Crystal, Space group, System, Theory, Remark, Log10 of the solubility in P atoms per host atom (100 °C), Log10 of the solubility in P atoms per host atom (400 °C), Log10 of the solubility in P atoms per host atom (800 °C)
rhodium (Rh), Fm-3m, "interstitial phosphorus atom (P_i), 1 bar P2 atmosphere, in the absence of compound formation", r2SCAN meta-GGA, not checked against measurements, -2.5, -3.7, -4.2
titanium disilicide (TiSi2), Fddd, "interstitial phosphorus atom (P_i), P pushes one Si aside and takes its lattice position, P2 atmosphere at 1 bar, barring compound formation", r2SCAN+rVV10 on rescaled r2SCAN geometries, "not checked against measurements; a lower, broken-up form of the interstitial isn't counted", -19.3, -12.5, -9.2
ruthenium aluminide (RuAl), Pm-3m, "interstitial phosphorus atom (P_i), p(PH3) = p(H2) = 1 bar, assuming no compound formation", r2SCAN+rVV10 on rescaled r2SCAN geometries, not checked against measurements, -35.3, -19.4, -11.9
IrAl intermetallic, Pm-3m, "interstitial phosphorus atom (P_i), 1 bar P2 atmosphere, in the absence of compound formation", RPBE on rescaled r2SCAN geometries, "not checked against measurements; the real crystal is probably full of vacancies, unlike this ideal one; the small cell strains the interstitial, raising its energy", -77.1, -44.7, -29.6
ruthenium (Ru), P6_3/mmc, "interstitial phosphorus atom (P_i), p(PH3) = p(H2) = 1 bar, assuming no compound formation", r2SCAN+rVV10 on rescaled r2SCAN geometries, "not checked against measurements; the small cell strains the interstitial, raising its energy", -43.8, -24.2, -14.9
copper (Cu), Fm-3m, "vacancy-trapped phosphorus, vacancies in thermal equilibrium, P2 partial pressure of 1 bar, neglecting compound formation", PBEsol on rescaled r2SCAN geometries, "not checked against measurements; beyond the dilute limit, so only a formal value", 11.5, 4.6, 1.5
nickel monoaluminide (NiAl), Pm-3m, "interstitial phosphorus atom (P_i), p(PH3) = p(H2) = 1 bar, assuming no compound formation", r2SCAN meta-GGA, not checked against measurements, -55.7, -30.2, -18.2